Calculated properties

Q: What does DFT (r2SCAN) give for Gd3Bi5O12 [I-43m] (remark: the magnetic order is undecided)?
A: The net spin moment is 0.3 μ_B/atom.